{"compound": "regular Ge-Ge bond with added H near the interface of nitrided GeO2 on Ge(001)", "system": "1.1 Å into the Ge from interface 2", "method": "HISS", "remark": "one site in one model; the passivant doesn't stay bonded at the defect; the defect moves or rebonds away from this site; its depth differs with its charge; the same calculation in HSE06 missed its lab check", "ε(+1/-1) − E_VBM, Ge [eV]": 0.67}
{"compound": "vacant Ge site near the boundary between SiO2 and a Ge(001) substrate", "system": "3.4 Å into the Ge from interface 1, at a site bonded to 4 Ge", "method": "HSE06", "remark": "one site in one model; one charge is only metastable; a nearby site is lower; a lower state of another sort isn't counted; not converged with the cell's size; this method missed its lab check", "ε(+1/0) − E_VBM, Ge [eV]": -0.23, "EC − Et (+1/0, Ge) [eV]": 0.90, "+1/0 trap level above the valence band edge of amorphous SiO2 [eV]": 3.16, "E_CBM(a-SiO2) − ε(+1/0) [eV]": 4.31, "ε(0/-1) − E_VBM, Ge [eV]": -0.07, "EC − Et (0/-1, Ge) [eV]": 0.73}